First-principles data

a-GaZnO (Ga:Zn = 1:1), Ga atom (neighbours O at 1.83, 1.84 and 1.96 Å; nearest metal Zn at 3.01 Å; 1.69 Å from the defect) with the most spin in its sphere at an O vacancy (charge +1; the missing O was bonded to 1 Ga and 2 Zn; nearest metals Ga at 1.7 Å, Zn at 2.0 Å, Zn at 2.1 Å, Zn at 2.9 Å and Zn at 3.8 Å) by LAK on r²SCAN geometries (remark: not checked against measurements; a learned potential made the glass; the isotropic part lacks core polarization; this form is never the stable one in HSE06) → A_iso(⁶⁹Ga) 2314 MHz, smallest-magnitude ⁶⁹Ga A-tensor principal value 2237 MHz, ⁶⁹Ga HFC tensor principal value of intermediate magnitude 2238 MHz, largest-magnitude ⁶⁹Ga A-tensor principal component 2466 MHz
amorphous In-Ga oxide (In:Ga = 1:5), Ga atom (neighbours O at 1.81, 1.86, 1.88 and 1.89 Å; nearest metal Ga at 3.04 Å; 4.7 Å from the defect) at an O vacancy (charge +1; the missing O was bonded to 3 Ga; nearest metals Ga at 1.5 Å, Ga at 2.4 Å, Ga at 2.7 Å, Ga at 2.8 Å and Ga at 3.1 Å) by HSE06 on r²SCAN geometries (remark: not checked against measurements; a learned potential made the glass; it may ionize in a larger cell; this method's Ga and In couplings were 30 to 70% too small in two measured radicals; the isotropic part lacks core polarization; this form is never the stable one in HSE06) → A_iso(⁶⁹Ga) 194 MHz, smallest-magnitude ⁶⁹Ga A-tensor principal value 190 MHz, ⁶⁹Ga HFC tensor principal value of intermediate magnitude 190 MHz, largest-magnitude ⁶⁹Ga A-tensor principal component 202 MHz
InGaZnO4 (amorphous), Ga atom (neighbours O at 1.86, 1.88 and 1.89 Å; H at 1.56 Å; nearest metal Ga at 3.05 Å; 1.56 Å from the defect) at an O vacancy holding two H (charge +1; as one H on metal and a hydroxyl; the missing O was bonded to 1 In and 2 Ga; nearest metals Ga at 2.0 Å, Ga at 2.2 Å, In at 2.3 Å, Zn at 2.9 Å and Zn at 3.0 Å) by HSE06 on r²SCAN geometries (remark: not checked against measurements; a learned potential made the glass; it may ionize in a larger cell; this method's Ga and In couplings were 30 to 70% too small in two measured radicals; the isotropic part lacks core polarization; this form is never the stable one in HSE06) → A_iso(⁶⁹Ga) 168 MHz, smallest-magnitude ⁶⁹Ga A-tensor principal value 161 MHz, ⁶⁹Ga HFC tensor principal value of intermediate magnitude 161 MHz, largest-magnitude ⁶⁹Ga A-tensor principal component 181 MHz
a-GaZnO (Ga:Zn = 2:1), Ga atom (neighbours O at 1.82, 1.86 and 1.87 Å; nearest metal Ga at 2.80 Å; 1.78 Å from the defect) at an O vacancy holding one H (charge 0; as H on metal; the missing O was bonded to 2 Ga and 1 Zn; nearest metals Ga at 1.6 Å, Ga at 1.8 Å, Zn at 2.1 Å, Ga at 3.2 Å and Ga at 3.3 Å) by HSE06 on r²SCAN geometries (remark: not checked against measurements; a learned potential made the glass; this method's Ga and In couplings were 30 to 70% too small in two measured radicals; the isotropic part lacks core polarization; this form is never the stable one in HSE06) → A_iso(⁶⁹Ga) 805 MHz, smallest-magnitude ⁶⁹Ga A-tensor principal value 750 MHz, ⁶⁹Ga HFC tensor principal value of intermediate magnitude 751 MHz, largest-magnitude ⁶⁹Ga A-tensor principal component 913 MHz
a-In–Ga–Zn–O with cation ratio In:Ga:Zn = 4:2:3, Ga atom (neighbours O at 1.80, 1.83 and 1.93 Å; nearest metal Zn at 2.78 Å; 1.67 Å from the defect) with the most spin in its sphere at an O vacancy (charge +1; the missing O was bonded to 1 In, 1 Ga and 2 Zn; nearest metals Ga at 1.7 Å, Zn at 2.1 Å, Zn at 2.2 Å, In at 2.4 Å and Zn at 3.5 Å) by r2SCAN (remark: not checked against measurements; a learned potential made the glass; this method's Ga and In couplings were 30 to 70% too small in two measured radicals; the isotropic part lacks core polarization; this form is never the stable one in HSE06) → A_iso(⁶⁹Ga) 1732 MHz, smallest-magnitude ⁶⁹Ga A-tensor principal value 1663 MHz, ⁶⁹Ga HFC tensor principal value of intermediate magnitude 1667 MHz, largest-magnitude ⁶⁹Ga A-tensor principal component 1867 MHz
Ga2O3 (amorphous), Ga atom (neighbours O at 1.78, 1.86, 1.87 and 1.89 Å; nearest metal Ga at 3.14 Å; 6.7 Å from the defect) at an O vacancy holding one H (charge 0; as H on metal; the missing O was bonded to 3 Ga; nearest metals Ga at 1.7 Å, Ga at 1.8 Å, Ga at 2.4 Å, Ga at 3.0 Å and Ga at 3.2 Å) by LAK on r²SCAN geometries (remark: not checked against measurements; a learned potential made the glass; the isotropic part lacks core polarization; this form is never the stable one in HSE06) → A_iso(⁶⁹Ga) 28.0 MHz, smallest-magnitude ⁶⁹Ga A-tensor principal value 24.3 MHz, ⁶⁹Ga HFC tensor principal value of intermediate magnitude 24.9 MHz, largest-magnitude ⁶⁹Ga A-tensor principal component 34.7 MHz
a-GaZnO (Ga:Zn = 5:1), Ga atom (neighbours O at 1.81, 1.82, 1.83 and 1.92 Å; nearest metal Ga at 2.87 Å; 3.07 Å from the defect) at an O vacancy (charge +1; the missing O was bonded to 2 Ga and 1 Zn; nearest metals Ga at 1.9 Å, Ga at 1.9 Å, Zn at 2.6 Å, Ga at 3.1 Å and Ga at 3.3 Å) by HSE06 on r²SCAN geometries (remark: not checked against measurements; a learned potential made the glass; this method's Ga and In couplings were 30 to 70% too small in two measured radicals; the isotropic part lacks core polarization; this form is never the stable one in HSE06) → A_iso(⁶⁹Ga) -34.2 MHz, smallest-magnitude ⁶⁹Ga A-tensor principal value -33.3 MHz, ⁶⁹Ga HFC tensor principal value of intermediate magnitude -34.1 MHz, largest-magnitude ⁶⁹Ga A-tensor principal component -35.4 MHz
a-In–Ga–Zn–O with cation ratio In:Ga:Zn = 1:1:4, Ga atom (neighbours O at 1.83, 1.85, 1.85 and 1.87 Å; nearest metal In at 2.86 Å; 3.19 Å from the defect) at interstitial H (charge 0; as H on metal; nearest metals Zn at 1.7 Å, Zn at 1.8 Å, Ga at 3.1 Å, Ga at 3.2 Å and Zn at 3.7 Å) by r2SCAN (remark: a learned potential made the glass; the structure isn't a minimum in HSE06; this method's Ga and In couplings were 30 to 70% too small in two measured radicals; the isotropic part lacks core polarization; this form is never the stable one in HSE06) → A_iso(⁶⁹Ga) -39.2 MHz, smallest-magnitude ⁶⁹Ga A-tensor principal value -36.9 MHz, ⁶⁹Ga HFC tensor principal value of intermediate magnitude -39.9 MHz, largest-magnitude ⁶⁹Ga A-tensor principal component -40.8 MHz
amorphous In-Ga-Zn oxide (In:Ga:Zn = 1:4:1), Ga atom (neighbours O at 1.83, 1.85, 1.87 and 1.94 Å; nearest metal Zn at 2.78 Å; 4.77 Å from the defect) at an O vacancy (charge +1; the missing O was bonded to 1 Ga and 2 Zn; nearest metals Zn at 1.6 Å, Ga at 2.0 Å, Zn at 2.2 Å, Ga at 3.2 Å and In at 3.6 Å) by HSE06 on r²SCAN geometries (remark: not checked against measurements; a learned potential made the glass; this method's Ga and In couplings were 30 to 70% too small in two measured radicals; the isotropic part lacks core polarization; this form is never the stable one in HSE06) → A_iso(⁶⁹Ga) 41.3 MHz, smallest-magnitude ⁶⁹Ga A-tensor principal value 39.1 MHz, ⁶⁹Ga HFC tensor principal value of intermediate magnitude 39.2 MHz, largest-magnitude ⁶⁹Ga A-tensor principal component 45.8 MHz
a-GaZnO (Ga:Zn = 1:2), Ga atom (neighbours O at 1.86, 1.86, 1.87 and 1.89 Å; nearest metal Zn at 3.01 Å; 2.33 Å from the defect) at an O vacancy (charge +1; the missing O was bonded to 2 Ga and 1 Zn; nearest metals Zn at 1.8 Å, Ga at 1.9 Å, Ga at 2.3 Å, Zn at 2.8 Å and Ga at 3.4 Å) by HSE06 on r²SCAN geometries (remark: not checked against measurements; a learned potential made the glass; it may ionize in a larger cell; this method's Ga and In couplings were 30 to 70% too small in two measured radicals; the isotropic part lacks core polarization; this form is never the stable one in HSE06) → A_iso(⁶⁹Ga) 55.3 MHz, smallest-magnitude ⁶⁹Ga A-tensor principal value 53.2 MHz, ⁶⁹Ga HFC tensor principal value of intermediate magnitude 53.8 MHz, largest-magnitude ⁶⁹Ga A-tensor principal component 58.8 MHz
a-In–Ga–Zn–O with cation ratio In:Ga:Zn = 1:3:6, Ga atom (neighbours O at 1.84, 1.84, 1.85 and 1.87 Å; nearest metal Zn at 2.95 Å; 2.94 Å from the defect) at interstitial H (charge 0; as H on metal; nearest metals Zn at 1.8 Å, Zn at 1.8 Å, Ga at 2.9 Å, Ga at 2.9 Å and Zn at 3.2 Å) by HSE06 on r²SCAN geometries (remark: a learned potential made the glass; the structure isn't a minimum in HSE06; this method's Ga and In couplings were 30 to 70% too small in two measured radicals; the isotropic part lacks core polarization; this form is never the stable one in HSE06) → A_iso(⁶⁹Ga) -33.4 MHz, smallest-magnitude ⁶⁹Ga A-tensor principal value -31.9 MHz, ⁶⁹Ga HFC tensor principal value of intermediate magnitude -33.8 MHz, largest-magnitude ⁶⁹Ga A-tensor principal component -34.4 MHz
a-In–Ga–Zn–O with cation ratio In:Ga:Zn = 1:1:2, Ga atom (neighbours O at 1.82, 1.83 and 1.84 Å; nearest metal Zn at 2.82 Å; 1.81 Å from the defect) with the most spin in its sphere at an O vacancy holding one H (charge 0; as H on metal; the missing O was bonded to 1 Ga and 3 Zn; nearest metals Zn at 1.8 Å, Ga at 1.8 Å, Zn at 2.9 Å, Zn at 3.4 Å and Zn at 3.4 Å) by LAK on r²SCAN geometries (remark: not checked against measurements; a learned potential made the glass; the isotropic part lacks core polarization; this form is never the stable one in HSE06) → A_iso(⁶⁹Ga) 919 MHz, smallest-magnitude ⁶⁹Ga A-tensor principal value 858 MHz, ⁶⁹Ga HFC tensor principal value of intermediate magnitude 860 MHz, largest-magnitude ⁶⁹Ga A-tensor principal component 1039 MHz
a-In–Ga–Zn–O with cation ratio In:Ga:Zn = 1:2:1, Ga atom (neighbours O at 1.80, 1.85 and 1.86 Å; nearest metal Zn at 2.81 Å; 1.59 Å from the defect) with the most spin in its sphere at an O vacancy holding one H (charge 0; as H on metal; the missing O was bonded to 2 Ga and 1 Zn; nearest metals Ga at 1.6 Å, Zn at 2.1 Å, Ga at 2.3 Å, Ga at 3.1 Å and Zn at 3.1 Å) by HSE06 on r²SCAN geometries (remark: not checked against measurements; a learned potential made the glass; this method's Ga and In couplings were 30 to 70% too small in two measured radicals; the isotropic part lacks core polarization; this form is never the stable one in HSE06) → A_iso(⁶⁹Ga) 1492 MHz, smallest-magnitude ⁶⁹Ga A-tensor principal value 1415 MHz, ⁶⁹Ga HFC tensor principal value of intermediate magnitude 1419 MHz, largest-magnitude ⁶⁹Ga A-tensor principal component 1640 MHz